Calculated properties

Formula  Space group  Case  Functional  Result
Tl2CaMn2Te4  C2/m  -  r2SCAN  computed direct gap Eg,dir 1.932 eV
BaSr2MgAs2O  I4mm  on the lattice of BaSr2MgSb2O  PBEsol  computed direct gap Eg,dir 0.390 eV
PtPdGeSi  Pm  -  AM05  average DOS within approximately ±0.2 eV of the Fermi level 0.261 states/eV per atom
Bi1 Ge2 Sc1 Se5  R3m, no. 160  -  r²SCAN+rVV10  crystallographic density Dx 5.763 g/cm^3; avg. NN distance rNN 2.683 Å; a-axis lattice constant 3.912 Å; cell parameter along the c axis 51.78 Å